CaF₂ (calcium difluoride) (space group Fm3̄m), neutral fluorine monovacancy, supercell size: 24 atoms, chemical potential limit: Ca-rich / DFT (PBEsol) / formation energy E_f 0.68 eV